First-principles data

180° wall with an (100) wall plane in the polar o-phase (Pca2_1) of HfO2, +1.5% a-axis and 0% b-axis strain transverse to the polar axis, tetragonal pattern maintained, polar layers in registry by r2SCAN+rVV10 (remark: not checked against measurements) => calculated electronic band gap (of a single domain, on the supercell's k-mesh) 4.98 eV, calculated electronic band gap (with the walls, on the supercell's k-mesh) 4.87 eV, E_VBM − E_VBM(single domain) 0.05 eV, change in conduction band minimum from the single-domain value -0.06 eV
polar orthorhombic (Pca21) ZrO2 with Ca on 3.12% of the cation sites and compensating vacancies on 1.56% of the O sites, (111) film at -1% biaxial strain, one quasi-random Zr31CaO63 cell, uniform polarization reversal with the polar and spacer layers swapping roles by HSE06 on r2SCAN+rVV10 geometries => calculated electronic band gap (at the transition state) 5.24 eV
Lu-substituted wurtzite Ga0.75Sc0.25N (12.5% cation-site substitution), 0 GPa, Ga30Sc12Lu6N48 quasirandom supercell, single configuration by HSE06 on r2SCAN+rVV10 geometries (remark: this method missed its lab check) => calculated electronic band gap (counting any defect levels) 3.51 eV
untwisted (0°) bilayer of PtSe2 atop HfS2 with the stacking sequence AbC AbC, sites labeled bottom to top, uppercase for anions and lowercase for cations, strained to the same lattice parameter by optB86b-vdW (remark: not checked against measurements) => calculated electronic band gap 0.43 eV
wurtzite-type GaN with zinc substituted on 12.5% and zirconium on 12.5% of the cation sites, stress-free, single Ga36Zn6Zr6N48 special quasirandom structure, lowest-barrier path found without constraints for polarization reversal in 48 formula units by HSE06 on r2SCAN+rVV10 geometries => calculated electronic band gap (at the transition state) 2.47 eV
B-substituted wurtzite AlN (8.33% of all cation sites) with substitution limited to every second c-plane cation layer, fully relaxed Al44B4N48 supercell by HSE06 (remark: this method missed its lab check) => calculated electronic band gap (counting any defect levels) 5.69 eV
wurtzite-type GaN doped with zinc on 4.17% of the cation sites and oxygen on 4.17% of the anion sites, 0 GPa, Ga46Zn2N46O2 quasirandom supercell, single configuration by r2SCAN+rVV10 (remark: the same calculation in HSE06 missed its lab check) => calculated electronic band gap (counting any defect levels) 2.21 eV
Y-substituted wurtzite GaN (33.3% cation-site substitution), 0 GPa, Ga32Y16N48 quasirandom supercell, single configuration by HSE06 (remark: this method missed its lab check) => calculated electronic band gap (counting any defect levels) 3.05 eV
neodymium-doped HfO2, monoclinic P21/c polymorph, 6.25% cation-site substitution, 1.56% of O sites vacant as compensation, epitaxial constraint: polar phase (111), biaxial strain +2%, orientation of lowest energy for this phase, 1 SQS, Hf30Nd2O63 by LDA (remark: not checked against measurements; 4f levels left out) => calculated electronic band gap (counting any defect levels) 3.51 eV
parallel bilayer PtSe2 with AbC BcA stacking, stacking order: bottom → top, anions: uppercase by HSE06 on r2SCAN+rVV10 geometries (remark: not checked against measurements) => calculated electronic band gap 1.37 eV
Ca-doped tetragonal (P42/nmc) ZrO2 with Ca on 6.25% of cation sites and compensating vacancies on 3.12% of O sites, epitaxial constraint: polar phase (001), biaxial strain -2%, orientation of lowest energy for this phase, 1 SQS, Zr30Ca2O62 by r2SCAN+rVV10 (remark: not checked against measurements) => calculated electronic band gap (counting any defect levels) 4.47 eV
Mg-doped rocksalt ZnO with 58.3% of the cation sites substituted, 0 GPa, Mg28Zn20O48 quasirandom supercell, single configuration by r2SCAN+rVV10 (remark: the same calculation in HSE06 missed its lab check) => calculated electronic band gap (counting any defect levels) 3.16 eV
P42/nmc HfO2 with 12.5 cation% Ce layered plane by plane into adjacent cation planes normal to the polar phase's b-axis, fully relaxed Hf28Ce4O64 supercell by HSE06 on r2SCAN+rVV10 geometries (remark: not checked against measurements) => calculated electronic band gap (counting any defect levels) 4.11 eV
Y-doped zinc-blende Al0.75Sc0.25N (4.17% of cations replaced), 0 GPa, Al34Sc12Y2N48 quasirandom supercell, single configuration by LDA (remark: the same calculation in HSE06 missed its lab check) => calculated electronic band gap (counting any defect levels) 2.68 eV
wurtzite Ga0.75Sc0.25N with In on 8.33% of the cation sites, stress-free, one quasi-random Ga32Sc12In4N48 cell, uniform polarization reversal through the layered hexagonal structure by HSE06 on r2SCAN+rVV10 geometries => calculated electronic band gap (at the transition state) 2.61 eV
tetragonal (P42/nmc) ZrO2 with Ca on 3.12% of the cation sites and Ta on 6.25% of the cation sites, stress-free, one quasi-random Zr29Ta2CaO64 cell by HSE06 (remark: not checked against measurements) => calculated electronic band gap (counting any defect levels) 5.48 eV